Computed values

With DFT (PBE), we obtain for Au₅Cu₃Sn₈ in No. 12 an E_form of -0.13 eV per atom. With DFT (PBE), we obtain for Mo3Fe3Ge2 in Pmmm an E_form of 0.05 eV per atom. Calculations on Cu₃AsP₂Cl₂ in No. 42 with DFT (PBE) yield an E_form of -0.10 eV per atom. Calculations on B20 RuGe in No. 198 with SCAN (remark: doubtful: it includes the strain energy of another functional's geometry) yield an E_form of -0.32 eV per atom. Calculations on CdZnSe2 in P-4m2 with DFT (PBEsol) yield an E_form of -0.60 eV per atom. With DFT (PBE), we obtain for Pt₄GeSi₃ in No. 6 an E_form of -0.60 eV per atom. With TPSS, we obtain for WMoS₃O in No. 74 (remark: doubtful: it includes the strain energy of another functional's geometry) an E_form of -0.59 eV per atom. With PBE+U, we obtain for Eu₄RuRh₆Si₆ in No. 229 an E_form of -0.60 eV per atom. With MACE-MPA-0 (machine-learned potential), we obtain for TaZr₂W₄Al in No. 123 an E_form of 0.19 eV per atom. With PET-OMat-S (machine-learned potential), we obtain for Ti₂NbVSi₄ in No. 25 an E_form of -0.40 eV per atom. With WC, we obtain for Pt₂GeSi in No. 26 (remark: doubtful: it includes the strain energy of another functional's geometry) an E_form of -0.56 eV per atom. With PW91, we obtain for β-pyrochlore CsW₂O₆ (remark: doubtful: it includes the strain energy of another functional's geometry) an E_form of -2.22 eV per atom.